First-principles data

TiPtNi2 (space group No. 123) | DFT-PBEsol | lowest optical phonon at the zone centre (negative if imaginary) 148.6 cm⁻¹ | resistivity from phonons at 300 K (in the basal plane) 10.88 μΩ cm | resistivity from phonons at 300 K (along c) 14.31 μΩ cm | electron-phonon coupling constant λ 0.063 | electrons' mean free path at 300 K 42.65 nm
HfFe5 (space group F-43m), +3.6% uniaxial strain along [110] | DFT-PBEsol | volume 12.7 Å³/atom
AuAgIn3Sn (space group Pmm2) | DFT-PBEsol | lowest optical phonon at the zone centre (negative if imaginary) 50.52 cm⁻¹
VCo2 (space group No. 71) | DFT (r2SCAN) (remark: doubtful; without LO-TO splitting) | highest zone-center phonon frequency 294 cm-1